Mg4NiCu (space group P4/mcc), (101) surface, 8.0 Å film; r²SCAN; density of states within about 0.2 eV of the Fermi energy 0.419 states/eV per atom
orthorhombic Be2PN3 (space group Cmc21, no. 36), As_N (next to 3 Be and 1 P), 1/18 substitution; PBEsol (remark: doubtful: the cell isn't fully relaxed); ΔE_sub 6.37 eV
hexagonal Au13In3 (space group P-6m2, no. 187); LDA (remark: doubtful); density of states within about 0.4 eV of the Fermi energy 0.283 states/eV per atom
monoclinic BaAgI3 (space group C2/m, no. 12), (001) facet, film 15.2 angstroms in thickness; optB88-vdW; EA 2.86 eV
rhombohedral CrI3, sheet, 1L nanosheet; HISS; EA 4.55 eV
tetragonal Sc4RuAg (space group P4/mmm, no. 123), V_Sc× (next to 4 Ag and 9 Sc), 24-atom supercell, elemental reference states; r2SCAN+SOC; formation energy 1.41 eV
cubic ordered Hf0.5Zr0.5Cr2 (space group F-43m, no. 216), vanadium at the Cr position, 1/16 substitution; BEEF-vdW; ΔE_sub 0.02 eV
cubic TaMn4Rh (space group F-43m, no. 216), vanadium at the Mn position, 1/16 substitution; TM (remark: doubtful: it includes the strain energy of another functional's geometry); ΔE_sub -0.09 eV
monoclinic Cd3Hg2S3Se2 (space group C2, no. 5), Tl_Hg, 1/6 substitution; HSE06 (remark: doubtful); calculated max. energy gap near EF 0.763 eV
rhombohedral Y8PSe4S3 (space group R-3m, no. 166); HSE06; density of states within about 0.4 eV of the Fermi energy 0.323 states/eV per atom
monoclinic Zr8N2O (space group C2/m, no. 12), V_Zr× (12-fold site), 33-atom supercell, elemental reference states; r2SCAN+SOC (remark: doubtful: it includes the strain energy of another functional's geometry); formation energy 2.82 eV
Ir7Ga (space group Fm-3m), Al substituting for Ga, 1 in 4; LDA; ΔE_sub -1.28 eV
Sc4Pd5Ag (space group P4/mmm), (110) surface, 9.3 Å film; MS0 (remark: doubtful: it includes the strain energy of another functional's geometry); surface energy γ 1.24 J/m2
tetragonal Ta2NbMo5 (space group I4/mmm, no. 139), Ti_Nb, 1/4 substitution; HSE06; ΔE_sub 0.25 eV
orthorhombic NbV2W3Mo6 (space group Cmmm, no. 65), (010) facet, film 9.4 angstroms in thickness; MS-PBEl; workfunction 4.05 eV
tetragonal ZrAuCu (space group I4mm, no. 107), (100) facet, film 5.1 angstroms in thickness; r2SCAN+SOC (remark: doubtful: it includes the strain energy of another functional's geometry); surface energy γ 1.92 J/m2
monoclinic CdZn4Se2Te3 (space group Cm, no. 8), Bi_Te (next to 3 Cd and 1 Zn), 1/9 substitution; PBEsol; ΔE_sub 1.68 eV
Ca5Ag4Zn (space group P4/mmm), (101) surface, 3.6 Å film; r²SCAN; density of states within about 0.2 eV of the Fermi energy 0.615 states/eV per atom
monoclinic Y5Ga2Ge2 (space group Cm, no. 8); r²SCAN; ρ 5.548 g cm⁻³; mean nearest-neighbour distance 2.819 angstrom; cell length a 10.91 angstrom; lattice constant b 4.357 angstrom; length of lattice vector c 9.893 angstrom; conventional-cell β 111.8 °
monoclinic Ag2HgSiSeTe3 (space group Cm, no. 8), (010) facet, film 13.1 angstroms in thickness; HISS; calculated direct band gap 1.827 eV
tetragonal Ca4Sb2N (space group I4/mmm, no. 139), (100) facet, film 9.5 angstroms in thickness; PET-OMAD-S (machine-learned potential); surface energy γ 0.71 J/m2
orthorhombic HfW2TiO8 (space group Imm2, no. 44); PBEsol; density of states within about 0.4 eV of the Fermi energy 0.434 states/eV per atom
monoclinic La6IrRhO14 (space group C2/m, no. 12); MACE-MPA-0 (machine-learned potential); bulk modulus 109 GPa
IrPt2 (space group P-3m1), (10-10) surface, 7.2 Å film; HSE06; calculated bandgap energy 0.00 eV
tetragonal ZrNiGe2 (space group P4/nmm, no. 129), V_Zr×, 32-atom supercell, elemental reference states; PBEsol; formation energy 3.84 eV
orthorhombic PbTi2O5 (space group Pmmn, no. 59), (100) facet, film 9.3 angstroms in thickness; r²SCAN; surface energy γ 0.82 J/m2
monoclinic Be3Se2S (space group C2/m, no. 12); rev-vdW-DF2; harmonic average of the effective mass of holes over crystal directions 0.596 m₀; GH 21.02 GPa; isotropic Young's modulus in the Voigt–Reuss–Hill (VRH) scheme 53.12 GPa; maximum phonon frequency at Γ (simulation cell) 582.0 cm^-1; mixing energy relative to BeSe and BeS in the P-3m1 structure 2.891 meV per atom; νH 0.264
tetragonal LiAgBi2ZrO4Se2 (space group I-4m2, no. 119); HSE06 (remark: doubtful: it includes the strain energy of another functional's geometry); mixing energy relative to Li2Bi2ZrO4Se2 and Ag2Bi2ZrO4Se2 in the I4/mmm structure -0.476 meV per atom
monoclinic Ca2MgCoRh (space group C2/c, no. 15); HSE06; calculated bandgap energy 0.00 eV
orthorhombic MnRh6Al5 (space group Cmmm, no. 65), (010) facet, film 12.6 angstroms in thickness; HSE06; calculated bandgap energy 0.00 eV
GdNi4As2 (space group P42/mnm), (001) surface, 9.3 Å film; r²SCAN; density of states within about 0.2 eV of the Fermi energy 0.797 states/eV per atom; spin polarization near the Fermi level -16.09 %; maximum spin magnetic moment on a single atom 7.083 μ_B
orthorhombic KAs (space group P212121, no. 19), (001) facet, film 17.3 angstroms in thickness; mTASK (remark: doubtful); calculated bandgap energy 1.26 eV